When the neutral V<sub>Co</sub> defect (next to 2 Co and 10 Ir) in Co<sub>3</sub>Ir<sub>5</sub> [Cmmm] (supercell of 32 atoms, under iridium-rich conditions) is calculated with r2SCAN+rVV10, the defect formation energy is 2.19 eV. When a 2D sheet of Ga<sub>3</sub>In<sub>3</sub>S<sub>2</sub>Te<sub>4</sub> [Cm] (3-layer) is calculated with DFT (LDA), the m<sub>e</sub>* is 0.28 m₀. We ran AM05 on a (001)-oriented surface of O<sub>4</sub>TiV [C2/m] (thickness t = 18.5 Å) and found that its largest single-site spin moment (m<sub>max</sub>) is 0.914 Bohr magnetons. We ran PET-OMAD-S (machine-learned potential) on the neutral V<sub>C</sub> defect (next to 3 Hf and 3 Nb) in C<sub>3</sub>Hf<sub>2</sub>Nb<sub>2</sub> [P-1] (35-atom supercell, referenced to the pure elements) and found that its defect formation energy is 2.34 eV. We ran SevenNet-0 (machine-learned potential) on Y6Sn3N2 [I4/mmm] and found that its elastic modulus C<sub>44</sub> is 10.81 GPa, its maximum zone-centre phonon frequency ω<sub>max</sub> of the modelled cell is 451.6 1/cm, its Poisson's ratio ν<sub>H</sub> in the Hill approximation is 0.377, its polycrystalline longitudinal sound velocity is 4.142 km s⁻¹, its polycrystalline transverse sound velocity is 1.841 km s⁻¹ and its Θ<sub>D</sub> (elastic) is 211.5 K. When the neutral V<sub>Se</sub> defect (next to 3 Hf) in a sheet of Hf<sub>2</sub>Se<sub>6</sub>Zr (simulation box of 27 atoms) is calculated with DFT-HSE06, the ionisation energy is 4.77 eV. When HfZr5Al6 [C2/m] (middle pair) is calculated with DFT-HSE06, the DOS near E<sub>F</sub> (about ±0.4 eV) is 0.516 states/eV per atom. We ran r2SCAN+SOC on the Sn<sub>Al</sub> defect in AlCoHfRu [F-43m] (1 of 8 replaced) and found that its DOS near E<sub>F</sub> (about ±0.4 eV) is 0.364 states/eV per atom. We ran SCAN on NiPtSi<sub>2</sub>Ta<sub>2</sub> [P-4m2] and found that its DOS near E<sub>F</sub> (about ±0.4 eV) is 0.836 states/eV per atom. When a thin (10-10)-oriented layer of Au<sub>5</sub>Ta (~13 Å thick ({11-20} of the parent hexagonal lattice), outermost Au replaced by Cu) is calculated with DFT-HSE06, the work function φ is 4.85 eV. We ran rev-vdW-DF2 on a (11-20)-oriented surface of BaCu<sub>2</sub>Rh [R-3m] (thickness t = 4.3 Å) (remark: doubtful: it includes the strain energy of another functional's geometry) and found that its surface formation energy is 1.15 J/m². We ran DFT-r2SCAN on the Ga<sub>Si</sub> defect in wurtz-stannite CdCu<sub>2</sub>S<sub>4</sub>Si (1 of 4 replaced) and found that its unit-cell parameter a is 7.609 angstrom, its unit-cell edge length b is 6.487 angstrom, its c is 6.264 angstrom, its average of the 4 shortest interatomic distances from the doping site is 2.270 angstrom and its relative change in volume per atom is 1.109 %.